First-principles data

AgAuPdCa (I-4m2, No. 119)
functional: PBEsol
compression modulus: 99 GPa

ZnHg3Cd2S6 (Cm, No. 8)
functional: PBEsol
compression modulus: 62 GPa

NaLaOsH6 (F-43m)
functional: PET-MAD-S 1.6 (machine-learned potential)
compression modulus: 62 GPa

dolomite-type MgSrC2O6
functional: SevenNet-l3i5 (machine-learned potential)
compression modulus: 80 GPa

VTiGe (I4/mmm, No. 139)
functional: PBEsol
compression modulus: 163 GPa

Co2YP2 (I4/mmm, No. 139)
functional: PBEsol
compression modulus: 166 GPa

Cs2Te5 (C2/m)
functional: PET-OMAD-S (machine-learned potential)
compression modulus: 17 GPa

Cd4LaY (F-43m)
functional: PBEsol
compression modulus: 64 GPa

Au5Y (P-62m, No. 189)
functional: HISS
compression modulus: 119 GPa

NaSbO2 (C2/c)
functional: MACE-MPA-0+D3(BJ) (machine-learned potential)
remark: doubtful: it relaxed to a cell whose proportions differ from the given one's by over 8%
compression modulus: 50 GPa

InSc2Y3N6 (P2/m, No. 10)
functional: PBEsol
compression modulus: 179 GPa

In3Y2La (P4/mmm, No. 123)
functional: r2SCAN
compression modulus: 58 GPa

ZnCdMg2Se4 (I-42m, No. 121)
functional: HSE06
compression modulus: 52 GPa

Pt7Hf (Fm-3m, No. 225)
functional: PBEsol
compression modulus: 269 GPa

ZrYB4 (Immm, No. 71)
functional: SevenNet-0 (machine-learned potential)
compression modulus: 194 GPa

PtCoCa8 (Fm-3m, No. 225)
functional: PBEsol
compression modulus: 29 GPa

Cu2TeI2Br4 (P-1, No. 2)
functional: rVV10
compression modulus: 19 GPa

Al6Rh4ReMn (I4/mmm, No. 139)
functional: PBEsol
compression modulus: 200 GPa

HfZnO3 (R-3, No. 148)
functional: SevenNet-0 (machine-learned potential)
compression modulus: 155 GPa

PtScAs (F-43m, No. 216)
functional: r2SCAN
compression modulus: 130 GPa

SnPd2Cu (P4/mmm, No. 123)
functional: PBEsol
compression modulus: 167 GPa

TlSnF3 (R-3)
functional: r²SCAN+rVV10
compression modulus: 25 GPa

In2MgGeN4 (I-42m, No. 121)
functional: HSE06
compression modulus: 153 GPa

Mo4Ta2C3N3 (P3m1, No. 156)
functional: PBEsol
compression modulus: 360 GPa